Simulation summary

HSE06 + spin-orbit coupling predicts that Si0.34375Ge0.65625/Si0.90625Ge0.09375 on Si0.625Ge0.375(001) has an electron barrier from the first layer into the second of -0.399 eV, a hole barrier from the first layer into the second of 0.451 eV, a computed first layer's gap of 0.851 eV and a computed second layer's gap of 0.902 eV.